At the hybrid DFT (HSE06) level, a (110)-oriented surface of RuCoCu2 in P4/mmm (8.8-Å-thick slab) (remark: doubtful: it includes the strain energy of another functional's geometry) shows a surface energy per unit area of 1.6 J/m².

At the DFT (r2SCAN) level, the (010) surface of Sc2VC2 in C2/c (4.8 Å film) shows a surface energy per unit area of 2.2 J/m².

According to BEEF-vdW, a neutral Bi-on-In antisite in Bi3InS6 in Cmc21 (40-atom cell, from the pure elements) (remark: doubtful: it includes the strain energy of another functional's geometry) has an E_form of 1.2 eV.

According to DFT (PBEsol), YFe2Ge2 in I4/mmm has a cell volume per atom of 15 A^3/atom.

At the HSE12s level, A15 V3Pt shows an electronic DOS in a window of about ±0.4 eV centered on the Fermi energy of 0.725 states/eV per atom.

At the DFT (r2SCAN) level, Sn6Te4Se in C2 shows an average distance from Se to its 6 nearest neighbors of 3.071 angstrom and an average distance from Te to its 6 nearest neighbors of 3.167 angstrom.

According to hybrid DFT (HSE06), the (110) surface of WCr3 in Fm-3m (8.2 Å film) has an electronic DOS in a window of about ±0.2 eV centered on the Fermi energy of 0.644 states/eV per atom.

At the DFT (LDA) level, the (010) surface of CrRh2 in Cmcm (20.5 Å film) shows a work function of 5.4 eV.